Q: What does DFT-r2SCAN give for Cu2Te2Se in P-1?
A: The mean Bader basin volume V_Bader of Cu is 15.4 Å³, the mean Bader basin volume V_Bader of Te is 32.4 Å³ and the mean Bader basin volume V_Bader of Se is 26.3 Å³.